Calculated properties

Crystal; Space group; Theory; Result
RhRb4O4; I4/m; r²SCAN; m_h* along c 44 m_0
C20H20N6NiO10; P-1; r2SCAN+rVV10; "hole effective mass m_h* at 3° from the (100) normal 28 m_0; hole effective mass m_h* at 4° from [010] 44 m_0"
BaCaZnP2; Cmc21; r2SCAN+rVV10; "hole effective mass along the a axis 0.19 m_0; effective hole mass parallel to b 1.4 m_0; m_h* along c 1.4 m_0"
HgCuH2F6; P21/c; r²SCAN; effective mass of holes at an angle of 21° to [101] 44 m_0
YCeRb2S4; P2/m; r2SCAN+rVV10; effective hole mass parallel to b 17 m_0
Mn(BH4)2 (manganese borohydride); I41/acd; r²SCAN; "hole effective mass m_h* in the (001) plane 4.2 m_0; m_h* along c 6.2 m_0"
Al2MnTeO8; Cmmm; r2SCAN+U; "hole effective mass along the a axis 1.3 m_0; effective hole mass parallel to b 1.8 m_0; m_h* along c 2.3 m_0"
CsGaGeSe3; Cmcm; r2SCAN+rVV10; "m_h* along c 0.15 m_0; hole effective mass along the a axis 0.55 m_0; effective hole mass parallel to b 1.2 m_0"
Pd3LiFr2F12; R-3m; r²SCAN; hole effective mass m_h* in the (001) plane 1.1 m_0
K2AmCl6; P21/c; r2SCAN+rVV10; "effective hole mass parallel to b 2.0 m_0; hole mass 10° off the c-axis 4.6 m_0; hole effective mass m_h* at 10° from the (100) normal 18 m_0"
SnIrSe; P21/c; r²SCAN; "hole effective mass at 4 degrees from the direction perpendicular to the ab plane 0.29 m_0; effective hole mass along a direction 4° from the a axis 0.46 m_0; effective hole mass parallel to b 0.49 m_0"
C8H4Cl12CuN6; P-1; r2SCAN+rVV10; effective mass of holes at an angle of 8° to [10−1] 42 m_0